DFT results

gaseous IrF5
functional: r²SCAN-D4//PBE0-D3(BJ)
energy of the quintet relative to the triplet: 2.6 kJ/mol
open-shell broken-symmetry singlet energy relative to the triplet: 23.0 kJ/mol

gaseous WF2
functional: ωB97M(2)//PBE0-D3(BJ)
remark: spin-orbit coupling is treated only roughly; a ground state's spin is unsure
energy of the quintet relative to the triplet: 38.1 kJ/mol
open-shell broken-symmetry singlet energy relative to the triplet: 36.4 kJ/mol

gaseous TaH
functional: PBE0-D3(BJ)
remark: spin-orbit coupling is treated only roughly; a ground state's spin is unsure
energy of the quintet relative to the triplet: -16.6 kJ/mol
open-shell broken-symmetry singlet energy relative to the triplet: 24.6 kJ/mol